Computed values

| crystal | space group | case | method | remark | result | experiment |
|---|---|---|---|---|---|---|
| triclinic ZrCaGeO5 | P-1 | Ti on the Zr site (Ti_Zr) (site 2 of 2), 1 out of 4 | r²SCAN | - | calculated widest gap in the density of states around E_F 3.765 eV; calculated gap between the highest occupied and lowest unoccupied levels 3.765 eV | - |
| tetragonal Sn6SiO8 | I-4m2 | Tl on the Sn site (Tl_Sn), 1 out of 12 | HSE06 | - | calculated widest gap in the density of states around E_F 1.725 eV; calculated gap between the highest occupied and lowest unoccupied levels 0.000 eV | - |
| Sr2Ni2SnSi3 | Cm | - | r²SCAN | - | mean bond length at the Si site for 3-fold coordination 2.415 Å | - |
| tetragonal BiAg2O4 | I41/a | - | HSE03 | - | calculated energy gap 0.00 eV | - |
| Sb4Te3 | R-3m | P substituting for Sb (site 2 of 4), 1 in 32 | rVV10 | - | calculated gap between the highest occupied and lowest unoccupied levels 0.000 eV | - |
| Co2NiAl | P4/mmm | Ga substituting for Al, 1 in 8 | PBEsol | - | cell parameter a 3.452 Å; c 3.688 Å; doped-site bond distance d_avg, averaged over the 12 nearest neighbours 2.498 Å; per-atom volume change ΔV/V_0 0.121 % | - |
| Ir2Ta | - | (010) film, thickness ≈ 12 Å | MS-B86bl | - | electronic DOS in a window of about ±0.2 eV centered on the Fermi energy 0.619 states/eV per atom | - |
| monoclinic SnGeS2Se2 | Cm | sheet, 2L | r2SCAN+D3(BJ) | doubtful | E_vac − E_VBM 5.95 eV | - |
| tetragonal Al11ZnTi4 | P4mm | Ga on the Al site (Ga_Al) (site 6 of 7), 2.27% Ga substitution | PBEsol | - | electronic DOS in a window of about ±0.4 eV centered on the Fermi energy 0.360 states/eV per atom | - |
| orthorhombic Rh3Ir(110) | Pmmm | 8.8-Å-thick slab | HSE06 | - | electron work function 5.14 eV | - |
| tetragonal AlFeO4(110) | I41md | 8.7-Å-thick slab | r²SCAN | not the ground state | largest single-site spin moment (m_max) 2.383 μ_B | - |
| triclinic Cu5CdAs2S6Se2 | P1 | middle dopant–dopant configuration | PET-OMAD-S (machine-learned potential) | - | pairwise interaction energy ΔE_int (positive = repulsive) 0.039 eV | - |
| monoclinic InHg2Se(010) | C2/m | 10.2-Å-thick slab | PBEsol | - | E_vac − E_VBM 4.57 eV | - |
| monoclinic Sr5N2Se2(100) | C2/m | 11.5-Å-thick slab | HSE06 | - | E_vac − E_VBM 3.76 eV | - |
| Au3In2Bi2 | C2/m | (001) surface, 11.5 Å film | SG4 | doubtful: it includes the strain energy of another functional's geometry | surface formation energy 0.35 J/m² | - |
| hexagonal WSTe | P63mc | sheet, 4L | optB88-vdW | doubtful | electron work function 3.20 eV | - |
| trigonal Fe2Si3 | P-3m1 | Al on the Fe site (Al_Fe), 1 out of 18 | HSE06 | - | electronic DOS in a window of about ±0.4 eV centered on the Fermi energy 0.362 states/eV per atom | - |
| tetragonal Fe4ZrHf3(110) | P4/mmm | 4.4-Å-thick slab | MACE-MPA-0 (machine-learned potential) | - | surface formation energy 1.88 J/m² | - |
| PbAt2 | C2/m | I substituting for At, 1 in 24 | PET-MAD-S 1.6 (machine-learned potential) | doubtful: it includes the strain energy of another functional's geometry | substitution energy E_sub -0.19 eV | - |
| Ni3Ti-type Pt3Ti(0001) | - | 15.7-Å-thick slab | optB86b-vdW | - | electronic DOS in a window of about ±0.2 eV centered on the Fermi energy 0.508 states/eV per atom | - |
| Cu3BiS4 | Pmn21 | - | HISS | - | electronic DOS in a window of about ±0.4 eV centered on the Fermi energy 0.416 states/eV per atom | - |
| Co2B | I4/mcm | (100) surface, 4.9 Å film | HSE06 | doubtful: it includes the strain energy of another functional's geometry | surface formation energy 2.54 J/m² | - |
| trigonal AlIn2PAs2 | P-3m1 | neutral In on the Al site (In_Al), periodic cell with 24 atoms | HSE06 | - | electronic DOS in a window of about ±0.4 eV centered on the Fermi energy 0.366 states/eV per atom | - |
| TaMo8 | I4/mmm | (110) surface, 13.3 Å film | r2SCAN+SOC | - | electron work function 4.53 eV | - |
| tetragonal Bi5Ba8Se | I-4 | neutral Bi monovacancy (V_Bi) (site 2 of 2), 28-atom supercell, referenced to the pure elements | PET-OMAD-S (machine-learned potential) | - | defect formation enthalpy ΔH_f 1.26 eV | - |
| hcp ruthenium(10-11) | P63/mmc | 8.2-Å-thick slab | HSE06 | - | electron work function 4.93 eV | Ru (hexagonal close packed, P63/mmc): work function = 4.71 eV |
| orthorhombic Pt2WGe3 | Pmc21 | neutral interstitial Ge (Ge_i), periodic cell with 24 atoms | PBEsol | - | electronic DOS in a window of about ±0.4 eV centered on the Fermi energy 0.353 states/eV per atom | - |
| tetragonal Al4NiPtIr2(110) | P4mm | 6.2-Å-thick slab | HSE06 | - | electronic DOS in a window of about ±0.2 eV centered on the Fermi energy 0.391 states/eV per atom | - |
| orthorhombic Al4Ga2AsSb5 | Pmm2 | Pb on the Ga site (Pb_Ga), 1 out of 8 | LAK | doubtful: it includes the strain energy of another functional's geometry | substitution energy E_sub 1.34 eV | - |
| USn3 | Pm-3m | - | r²SCAN | not the ground state; doubtful | net magnetic moment μ 0.53 μB per atom | - |
| monoclinic GaCuPt4(100) | C2/m | 22.0-Å-thick slab | HSE06 | doubtful: it includes the strain energy of another functional's geometry | surface formation energy 1.81 J/m² | - |
| trigonal K2RbCs3Sb2 | P3m1 | Ba on the K site (Ba_K) (site 1 of 2), 1 out of 8 | PBEsol | doubtful: the moment doesn't fit the electron count, so bands are partly filled on this k-mesh | cell spin magnetic moment 0.750 μ_B; largest single-site spin moment (m_max) 0.117 μ_B | - |